Pt5ZnAs (space group P4/mmm), (001) surface / r2SCAN / E_vac − E_F: 5.26 eV